Calculated properties

Formula; System; Theory; Remark; Result
C-substituted HfO2 (monoclinic, P21/c) with a C cation fraction of 12.5%; stress-free, Hf28C4O64 SQS supercell, one configuration; DFT (LDA); not checked against measurements; average high-frequency dielectric constant ε_∞ 4.65
amorphous 1:1:4 indium-gallium-zinc oxide; O atom (bonded to 1 Ga and 2 Zn at 1.79 to 1.95 Å), quenched sample no. 4, free of defects; r2SCAN with semicore states; "such values missed their lab check; a learned potential made the glass; the sign means little, as η is near 1"; ¹⁷O C_Q 3.78 MHz